First-principles data

According to DFT (LDA), CrGeF4 [C2/c] (at 3 GPa) has a total magnetic moment per atom of 0.67 μB per atom.

According to DFT-HSE06, HfAgSi<sub>2</sub> [P4/nmm, No. 129] has a ΔH<sub>f</sub> of -0.28 eV atom⁻¹.

According to DFT-HSE06, Pb2ZrSnO6 [P4/mmm] has a calculated lowest direct bandgap of 3.588 eV and a median ħω of optical transitions of 7.199 eV.

According to DFT-r2SCAN, YRh<sub>2</sub>GeP [I4mm, No. 107] has a ρ of 8.080 g/cm3, a ⟨d<sub>NN</sub>⟩ of 2.512 Å, a unit-cell edge length a of 4.030 Å, a unit-cell edge length c of 10.08 Å and a ⟨d<sub>NN</sub>⟩ (Rh site, 4-fold coordination) of 2.416 Å.

At the PET-MAD-S 1.6 (machine-learned potential) level, Sn<sub>4</sub>SSe<sub>2</sub>Te [R3m, No. 160] shows an incompressibility of 29 GPa.

At the DFT-PBEsol level, W2Ru7Ni [P3m1] shows a ρ of 13.86 g/cm3, a ⟨d<sub>NN</sub>⟩ of 2.621 Å, a unit-cell edge length a of 2.708 Å, a unit-cell edge length c of 21.39 Å and a ⟨d<sub>NN</sub>⟩ (Ni site, 12-fold coordination) of 2.649 Å.

At the DFT-PBEsol level, Na7Ag5Sb4O16 [P2] shows a ΔH<sub>f</sub> of -1.27 eV atom⁻¹.

At the SCAN level, Ga<sub>4</sub>SbAs<sub>3</sub> [Cmc2<sub>1</sub>, No. 36] shows a calculated E<sub>gap</sub> of 0.18 eV. Experiment gives GaAs0.75Sb0.25 (alloy, F-43m) a band gap of 1.08 eV (film, 300 K, photoemission).

According to MGGAC, Ga2AlB2As5 [R3m] (R3m order with 30% unlike pairs) has a calculated E<sub>gap</sub> of 0.89 eV.

According to DFT-r2SCAN, Mg<sub>8</sub>SSe<sub>7</sub> [P3m1, No. 156] (under biaxial strain of -1.5% in the (0001) plane) has an electron effective mass m* of 0.23 mₑ.

According to MS-B86bl, Re<sub>5</sub>Al [Cmmm, No. 65] has a calculated E<sub>gap</sub> of 0.00 eV.

At the DFT-HSE06 level, theta-alumina (+3.6% axial strain in the [100] direction) shows a calculated lowest direct bandgap of 6.691 eV, an energy relative to the unstrained structure of 7.660 meV per atom and a stress along the uniaxial loading direction (positive for tension) of 7.526 GPa. Measurements on unstrained Al2O3 (α (corundum), R-3c) find a band gap of 9.0 eV (approximate value).

At the DFT-r2SCAN level, Hf2CoSi2 [C2/m] shows a density of electronic states g(E) within roughly 0.2 eV on either side of the Fermi level of 0.599 states/eV per atom.

At the PBEsol+SOC level, Cu<sub>5</sub>Fe [Cmmm, No. 65] shows a density of electronic states g(E) within roughly 0.2 eV on either side of the Fermi level of 0.800 states/eV per atom, a largest atomic spin magnetic moment of 2.680 μ_B and a largest single-atom μ<sub>orb</sub> (magnitude) of 0.087 μ_B.

According to SevenNet-0 (machine-learned potential), CuPbF<sub>6</sub> [P3, No. 143] (remark: doubtful: it relaxed to a cell whose proportions differ from the given one's by over 8%) has an aggregate shear-wave velocity V<sub>S</sub> of 1.805 km/s and a Θ<sub>D</sub> (elastic) of 233.9 K.

According to DFT (LDA), 1T-niobium disulfide (under 1 GPa) has an atomic volume of 17.5 Å³ per atom.